We ran r2SCAN+rVV10 on a free-standing (100) film of 12 cation layers cut from monoclinic (P21/c) ZrO2 (bare) (remark: not checked against measurements) and found that its ⟨dM–O⟩ for surface μ_2-O is 1.98 Å, its mean QTAIM charge of surface O with 2 nearest-neighbour cations is -1.21 e, its ⟨dM–O⟩ for surface μ_4-O is 2.25 Å and its mean QTAIM charge of surface O with 4 nearest-neighbour cations is -1.39 e.
When CO2* → CO* + O* on Mo(110) at a CO precoverage of 7.1 nm⁻² (A = 1.12 nm²) is calculated with harmonic transition-state theory on RPBE//rev-vdW-DF2 (remark: any barrier to entering the layer is left out; no saddle, as the path falls straight to the products), the log10 γ (reaction probability per gas-phase collision with the surface, no blocking by the layer, 300 °C) is -4.3.
We ran HSE06 on r2SCAN geometries on an O atom (bonded to 1 In and 3 Zn; 3.55 Å from the defect) at interstitial H (charge +1; as a hydroxyl; nearest metals Zn at 2.3 Å, Zn at 2.4 Å, Ga at 2.5 Å, In at 2.9 Å and In at 2.9 Å) in a-In–Ga–Zn–O with cation ratio In:Ga:Zn = 2:1:3 (remark: such values missed their lab check; a learned potential made the glass) and found that its ¹⁷O quadrupolar coupling constant C_Q is 1.57 MHz.
When the reaction [C2H5O]* + HfI4 → I* + [C2H5O]HfI3 at a full inhibitor layer of ethanol (bound by EtOH + OH* → C2H5O* + H2O; 5.9 per nm²) on amorphous HfO2 with 6.7 OH/nm² (in-plane cell area 1.19 nm², pressure of the gas 10 Pa) is calculated with transition-state theory on rev-vdW-DF2//r2SCAN+rVV10 (remark: not checked against measurements; from a constrained structure, not a true saddle; in the adsorbed product the ligand only bridges to the surface; one patch of a glass that a learned potential made; the products lie above the transition state; with estimated vibrations), the log10(k_−1/s⁻¹) for the reverse step at 250 °C is 11.3.
When the gas-phase reaction PH3 + H2O → PH2(OH) + H2 is calculated with PBE0-D3(BJ) (remark: not checked against measurements; the barrier from the reactants' complex may be much higher), the enthalpy of activation at 298 K (one step, relative to separated reactants) is 260.3 kJ mol⁻¹ and the Eyring activation entropy of one step at 298 K and 1 bar, with separated reactants as reference is -134 J/(mol K).
When a free-standing (011) slab of monoclinic (P21/c) Hf0.5Zr0.5O2 with 8 cation layers (interleaved Hf and Zr planes, top and bottom surfaces each with 1 H2O adsorbed per 38 Å² cell) is calculated with r2SCAN+rVV10 (remark: not checked against measurements), the percent change in the distance between cation planes 1 and 2 with respect to the bulk (counting inward from each surface and averaging the two) is -8.1 %, the percent change in the distance between cation planes 2 and 3 with respect to the bulk (counting inward from each surface and averaging the two) is 2.8 %, the percent change in the distance between cation planes 3 and 4 with respect to the bulk (counting inward from each surface and averaging the two) is -1.4 % and the percent change in the distance between cation planes 4 and 5 with respect to the bulk (counting inward from each surface and averaging the two) is 0.9 %.
When a single Co adatom on bare GaAs(110) (including any reaction with the surface) is calculated with HSE06+D3(BJ)//r2SCAN+rVV10 (remark: the same calculation in r2SCAN+rVV10 missed its lab check; it reacts with the surface, and a lower structure may well be missing), the E_bind vs. free atom (> 0 if bound) is 2.33 eV.
When the surface reaction CH3C(CH)NH_ads → CH3C(CH)N_ads + H_ads on NiAl(110), Al/Ni termination is calculated with r2SCAN+rVV10//rev-vdW-DF2 (remark: not checked against measurements), the reaction energy with each species adsorbed separately is 0.00 eV.
We ran PBEsol ΔSCF on r2SCAN+rVV10 geometries on a surface Ru atom (bonded to 6 Al and 4 Ru, and to C of the adsorbate; 0.1 Å above the adsorbate-free surface's top heavy atom) beside reacted SiMe3(OMe) (split into C3H9OSi (on Al and Ru) and CH3 (on Al and Ru)) on clean RuAl(110) (θ = 1.00 nm⁻²) (remark: its lab check passed, but had no case like this; other products may be lower) and found that its XPS chemical shift of Ru 3d5/2 from the substrate component is 0.12 eV.
When the reaction AlMe3 → AlMe2* + Me* (AlMe3 = trimethylaluminium) at a full inhibitor layer of acetic acid (bound by AcOH → C2H3O2* + ½ H2; 6.7 per nm²), less one molecule per cell, on clean copper (111) surface (in-plane cell area 1.48 nm², pressure of the gas 10 Pa) is calculated with transition-state theory on r2SCAN+rVV10 (remark: not checked against measurements; from a constrained structure, not a true saddle; the inhibitors move aside, over an unknown barrier; the true top may be higher; with estimated vibrations), the common logarithm of the net per-site reaction rate in s⁻¹ at 150 °C, competition from other reactions ignored is 3.1, the common logarithm of the net per-site reaction rate in s⁻¹ at 250 °C, competition from other reactions ignored is 3.7 and the common logarithm of the net per-site reaction rate in s⁻¹ at 350 °C, competition from other reactions ignored is 3.1.
We ran HSE06 on r2SCAN geometries on the recoil ejection of N from the surface of restructured amorphous Si3N4 with fluorine and NH (momentum imparted along the outward normal to N lying 1.35 Å below the uppermost atom and held to the surface by 3 N-Si bonds, 1.16 nm² surface cell at 0 K) (remark: not checked against measurements; a learned potential made the glass) and found that its E_removal (neutral N to infinite separation, unrelaxed) is 9.60 eV.
We ran binary-encounter-Bethe (BEB) theory on Hartree-Fock orbitals with an ωB97M-V threshold on gaseous AlH2(OSiH3) (name: dihydrido(siloxo)aluminium) (remark: not checked against measurements) and found that its total electron-impact ionization cross section Q_ion(12 eV) is 0.193 Å², its total electron-impact ionization cross section Q_ion(15 eV) is 1.16 Å², its total electron-impact ionization cross section Q_ion(20 eV) is 3.40 Å², its total electron-impact ionization cross section Q_ion(30 eV) is 6.46 Å², its total electron-impact ionization cross section Q_ion(50 eV) is 8.61 Å² and its total electron-impact ionization cross section Q_ion(70 eV) is 8.92 Å².
When the gas-phase dissociative electron attachment e⁻ + SiCl2(NMe2) → SiCl(NMe2)⁻ + Cl is calculated with CCSD(T)//ωB97X-D3(BJ) (remark: not checked against measurements), the reaction threshold energy from thermochemistry at 0 K is 2.41 eV.
We ran r2SCAN+rVV10//rev-vdW-DF2 on the cleavage of the bond to H in SiH2N(C(CH3)(NCH(CH3)2))(CH(CH3)2)* yielding SiHN(C(CH3)(NCH(CH3)2))(CH(CH3)2)* and one H adatom on the Ni-terminated δ-Ni2Si(100) slab (bulk axes b < a < c) (remark: the same calculation in rev-vdW-DF2 missed its lab check) and found that its transition-state energy relative to the adsorbed reactant is 0.32 eV.
We ran r2SCAN+rVV10//rev-vdW-DF2 on the reaction 3 Pt(CH2CHCH2)2(g) + SiH2Cl2(g) → Pt3Si(s) + 3 CH3CHCH2(g) + 3/2 C2H4(g) + 3 C2H2(g) + 2 HCl(g) (remark: this method missed its lab check, putting depositions too far uphill) and found that its electronic reaction energy ΔEr is 2.42 eV, its ΔG_rxn (200 °C, each gas at 1 bar) is -2.20 eV, its ΔG_rxn (300 °C, each gas at 1 bar) is -3.09 eV and its ΔG_rxn (400 °C, each gas at 1 bar) is -3.97 eV.
We ran HSE06 on r2SCAN geometries on an O atom (bonded to 2 Ga and 1 Zn at 1.84 to 2.02 Å) in amorphous InGaZnO4 with a low mass density of 5.53 g cm⁻³ (quenched structure 7, no defects) (remark: such values missed their lab check; a learned potential made the glass) and found that its ¹⁷O quadrupolar coupling constant C_Q is 4.28 MHz.